First-principles data

With DFT-r2SCAN, we obtain for the (110) face of V3Cr2Ru (P4/mmm, tetragonal) (thickness t = 8.2 Å) a density of states within about 0.2 eV of the Fermi level of 0.939 states/eV per atom.